Simulation summary

SevenNet-l3i5 (machine-learned potential) run on Zr6PtSb2 (P-62m), +3.6% biaxial strain in the (11-20) plane (remark: without LO-TO splitting) finished: ω_max(Γ) = 204 cm^-1
r2SCAN run on silver magnesium aluminum sulfide (AgMg2AlS4) (I-42m) (remark: without LO-TO splitting) finished: ω_max(Γ) = 436 cm^-1